DFT results

Calculations on Zn3Ba2Ge [Fmmm] with r2SCAN yield a plasma frequency of 2.31 eV, a rms Fermi velocity of 3.79 ×10⁵ m/s, a resistivity times mean free path of 43.3 ×10⁻¹⁶ Ω m², a lowest plasma frequency of 1.84 eV, a highest plasma frequency of 2.53 eV and a resistivity times mean free path along best axis of 38.2 ×10⁻¹⁶ Ω m².

Calculations on ZnRh2V [Fm-3m] with r2SCAN yield a plasma frequency of 2.58 eV, a rms Fermi velocity of 2.42 ×10⁵ m/s, a resistivity times mean free path of 20.4 ×10⁻¹⁶ Ω m² and a spin polarisation of current of 38 %.

Calculations on Ga2Pd4HfSc [P-6m2] with r2SCAN yield a plasma frequency of 4.68 eV, a rms Fermi velocity of 5.05 ×10⁵ m/s, a resistivity times mean free path of 12.1 ×10⁻¹⁶ Ω m², a lowest plasma frequency of 3.27 eV, a highest plasma frequency of 5.25 eV and a resistivity times mean free path along best axis of 9.94 ×10⁻¹⁶ Ω m².

Calculations on Fe2VTi [Fm-3m] with r2SCAN yield a plasma frequency of 5.33 eV, a rms Fermi velocity of 4.67 ×10⁵ m/s, a resistivity times mean free path of 8.74 ×10⁻¹⁶ Ω m² and a spin polarisation of current of 49 %.

Calculations on BiMoS [C2/m] with r2SCAN+rVV10 yield a plasma frequency of 3.44 eV, a rms Fermi velocity of 6.41 ×10⁵ m/s, a resistivity times mean free path of 27.9 ×10⁻¹⁶ Ω m², a lowest plasma frequency of 2.28 eV, a highest plasma frequency of 4.35 eV and a resistivity times mean free path along best axis of 19.5 ×10⁻¹⁶ Ω m².

Calculations on Cr2MoV3 [P4/mmm] with r2SCAN yield a plasma frequency of 5.15 eV, a rms Fermi velocity of 3.99 ×10⁵ m/s, a resistivity times mean free path of 8.02 ×10⁻¹⁶ Ω m², a lowest plasma frequency of 3.06 eV, a highest plasma frequency of 5.92 eV and a resistivity times mean free path along best axis of 6.10 ×10⁻¹⁶ Ω m².

With r2SCAN, we obtain for Mo3V2Nb4 [P-3m1] a plasma frequency of 5.53 eV, a rms Fermi velocity of 4.59 ×10⁵ m/s, a resistivity times mean free path of 8.36 ×10⁻¹⁶ Ω m², a lowest plasma frequency of 5.23 eV, a highest plasma frequency of 5.68 eV and a resistivity times mean free path along best axis of 7.94 ×10⁻¹⁶ Ω m².

With r2SCAN, we obtain for InZr3N [P4/mbm] a plasma frequency of 2.24 eV, a rms Fermi velocity of 2.83 ×10⁵ m/s, a resistivity times mean free path of 29.8 ×10⁻¹⁶ Ω m², a lowest plasma frequency of 2.15 eV, a highest plasma frequency of 2.41 eV and a resistivity times mean free path along best axis of 28.3 ×10⁻¹⁶ Ω m².

Calculations on Y4O [Pm-3m] with r2SCAN yield a plasma frequency of 2.25 eV, a rms Fermi velocity of 2.49 ×10⁵ m/s and a resistivity times mean free path of 26.0 ×10⁻¹⁶ Ω m².

Calculations on Ba2Sr5Bi3O2 [I4/mmm] with r2SCAN+rVV10 yield a plasma frequency of 1.58 eV, a rms Fermi velocity of 2.88 ×10⁵ m/s, a resistivity times mean free path of 65.4 ×10⁻¹⁶ Ω m², a lowest plasma frequency of 0.66 eV, a highest plasma frequency of 1.88 eV and a resistivity times mean free path along best axis of 46.8 ×10⁻¹⁶ Ω m².

With r2SCAN, we obtain for Ga2Zn5Ti4 [P2/m] a plasma frequency of 2.70 eV, a rms Fermi velocity of 3.00 ×10⁵ m/s, a resistivity times mean free path of 21.6 ×10⁻¹⁶ Ω m², a lowest plasma frequency of 2.30 eV, a highest plasma frequency of 3.09 eV and a resistivity times mean free path along best axis of 17.3 ×10⁻¹⁶ Ω m².

With r2SCAN, we obtain for Pt3La2 [Cmce] a plasma frequency of 2.17 eV, a rms Fermi velocity of 2.99 ×10⁵ m/s, a resistivity times mean free path of 34.9 ×10⁻¹⁶ Ω m², a lowest plasma frequency of 1.92 eV, a highest plasma frequency of 2.54 eV and a resistivity times mean free path along best axis of 25.6 ×10⁻¹⁶ Ω m².

With r2SCAN, we obtain for Ca2Y [Cmcm] a plasma frequency of 1.55 eV, a rms Fermi velocity of 1.95 ×10⁵ m/s, a resistivity times mean free path of 43.6 ×10⁻¹⁶ Ω m², a lowest plasma frequency of 1.30 eV, a highest plasma frequency of 1.77 eV and a resistivity times mean free path along best axis of 35.4 ×10⁻¹⁶ Ω m².

Calculations on MoVEu2O6 [P-1] with r2SCAN+U yield a plasma frequency of 0.37 eV, a rms Fermi velocity of 0.23 ×10⁵ m/s, a resistivity times mean free path of 94.5 ×10⁻¹⁶ Ω m², a lowest plasma frequency of 0.15 eV, a highest plasma frequency of 0.57 eV and a resistivity times mean free path along best axis of 44.7 ×10⁻¹⁶ Ω m².

Calculations on Ga12IrSc4 [Im-3m] with r2SCAN yield a plasma frequency of 3.84 eV, a rms Fermi velocity of 6.32 ×10⁵ m/s and a resistivity times mean free path of 22.3 ×10⁻¹⁶ Ω m².

With r2SCAN, we obtain for Y2RuAu [P4/mmm] a plasma frequency of 5.24 eV, a rms Fermi velocity of 6.40 ×10⁵ m/s, a resistivity times mean free path of 12.4 ×10⁻¹⁶ Ω m², a lowest plasma frequency of 4.63 eV, a highest plasma frequency of 6.27 eV and a resistivity times mean free path along best axis of 9.26 ×10⁻¹⁶ Ω m².

Calculations on SrMg9Pt2 [I41/amd] with r2SCAN yield a plasma frequency of 3.34 eV, a rms Fermi velocity of 3.97 ×10⁵ m/s, a resistivity times mean free path of 19.1 ×10⁻¹⁶ Ω m², a lowest plasma frequency of 3.08 eV, a highest plasma frequency of 3.47 eV and a resistivity times mean free path along best axis of 17.8 ×10⁻¹⁶ Ω m².

With r2SCAN, we obtain for BaPdZn2 [R3m] a plasma frequency of 4.94 eV, a rms Fermi velocity of 6.24 ×10⁵ m/s, a resistivity times mean free path of 14.0 ×10⁻¹⁶ Ω m², a lowest plasma frequency of 3.23 eV, a highest plasma frequency of 5.60 eV and a resistivity times mean free path along best axis of 11.7 ×10⁻¹⁶ Ω m².

Calculations on 5H-AlCaSi [P-6m2] with r2SCAN yield a plasma frequency of 3.27 eV, a rms Fermi velocity of 5.01 ×10⁵ m/s, a resistivity times mean free path of 24.4 ×10⁻¹⁶ Ω m², a lowest plasma frequency of 1.99 eV, a highest plasma frequency of 3.76 eV and a resistivity times mean free path along best axis of 19.3 ×10⁻¹⁶ Ω m².

Calculations on Ru6Ta2C [Fm-3m] with r2SCAN yield a plasma frequency of 5.09 eV, a rms Fermi velocity of 5.41 ×10⁵ m/s and a resistivity times mean free path of 11.2 ×10⁻¹⁶ Ω m².

Calculations on In5AuRh6 [Cmmm] with r2SCAN yield a plasma frequency of 4.03 eV, a rms Fermi velocity of 7.39 ×10⁵ m/s, a resistivity times mean free path of 23.7 ×10⁻¹⁶ Ω m², a lowest plasma frequency of 3.99 eV, a highest plasma frequency of 4.09 eV and a resistivity times mean free path along best axis of 21.9 ×10⁻¹⁶ Ω m².

With r2SCAN+rVV10, we obtain for U3TiSb5 [P63/mcm] a plasma frequency of 2.42 eV, a rms Fermi velocity of 2.90 ×10⁵ m/s, a resistivity times mean free path of 32.0 ×10⁻¹⁶ Ω m², a lowest plasma frequency of 1.78 eV, a highest plasma frequency of 3.35 eV and a resistivity times mean free path along best axis of 18.6 ×10⁻¹⁶ Ω m².

With r2SCAN, we obtain for InPt4Dy [F-43m] a plasma frequency of 3.73 eV, a rms Fermi velocity of 4.07 ×10⁵ m/s and a resistivity times mean free path of 15.0 ×10⁻¹⁶ Ω m².

With r2SCAN, we obtain for Ag3F4 [P6_3/m] a plasma frequency of 1.68 eV, a rms Fermi velocity of 2.41 ×10⁵ m/s, a resistivity times mean free path of 43.1 ×10⁻¹⁶ Ω m², a lowest plasma frequency of 0.40 eV, a highest plasma frequency of 2.85 eV and a resistivity times mean free path along best axis of 15.0 ×10⁻¹⁶ Ω m².

Calculations on In3IrLa6 [Pnnm] with r2SCAN yield a plasma frequency of 1.77 eV, a rms Fermi velocity of 2.26 ×10⁵ m/s, a resistivity times mean free path of 38.1 ×10⁻¹⁶ Ω m², a lowest plasma frequency of 1.68 eV, a highest plasma frequency of 1.87 eV and a resistivity times mean free path along best axis of 36.6 ×10⁻¹⁶ Ω m².

Calculations on Y7Co2S2 [Imm2] with r2SCAN yield a plasma frequency of 1.02 eV, a rms Fermi velocity of 1.26 ×10⁵ m/s, a resistivity times mean free path of 67.3 ×10⁻¹⁶ Ω m², a lowest plasma frequency of 0.58 eV, a highest plasma frequency of 1.42 eV and a resistivity times mean free path along best axis of 39.0 ×10⁻¹⁶ Ω m².

With r2SCAN+rVV10, we obtain for Tl2BaSb [P4mm] a plasma frequency of 3.02 eV, a rms Fermi velocity of 6.85 ×10⁵ m/s, a resistivity times mean free path of 39.2 ×10⁻¹⁶ Ω m², a lowest plasma frequency of 1.26 eV, a highest plasma frequency of 3.59 eV and a resistivity times mean free path along best axis of 28.7 ×10⁻¹⁶ Ω m².

With r2SCAN, we obtain for In3La2Ca [P-3m1] a plasma frequency of 3.11 eV, a rms Fermi velocity of 4.32 ×10⁵ m/s, a resistivity times mean free path of 23.8 ×10⁻¹⁶ Ω m², a lowest plasma frequency of 3.09 eV, a highest plasma frequency of 3.12 eV and a resistivity times mean free path along best axis of 23.3 ×10⁻¹⁶ Ω m².

With r2SCAN, we obtain for GaPd12Sb3 [P4/mmm] a plasma frequency of 3.17 eV, a rms Fermi velocity of 3.55 ×10⁵ m/s, a resistivity times mean free path of 19.1 ×10⁻¹⁶ Ω m², a lowest plasma frequency of 2.54 eV, a highest plasma frequency of 3.45 eV and a resistivity times mean free path along best axis of 16.1 ×10⁻¹⁶ Ω m².

With r2SCAN, we obtain for Al3AuTa2 [P6_3/mmc] a plasma frequency of 2.68 eV, a rms Fermi velocity of 4.57 ×10⁵ m/s, a resistivity times mean free path of 32.2 ×10⁻¹⁶ Ω m², a lowest plasma frequency of 2.18 eV, a highest plasma frequency of 3.46 eV and a resistivity times mean free path along best axis of 19.7 ×10⁻¹⁶ Ω m².

Calculations on AlPdIrSc [F-43m] with r2SCAN yield a plasma frequency of 5.88 eV, a rms Fermi velocity of 6.73 ×10⁵ m/s and a resistivity times mean free path of 9.69 ×10⁻¹⁶ Ω m².

Calculations on PbAgTb [P6_3mc] with r2SCAN yield a plasma frequency of 1.88 eV, a rms Fermi velocity of 5.20 ×10⁵ m/s, a resistivity times mean free path of 80.8 ×10⁻¹⁶ Ω m², a lowest plasma frequency of 1.32 eV, a highest plasma frequency of 2.11 eV and a resistivity times mean free path along best axis of 67.2 ×10⁻¹⁶ Ω m².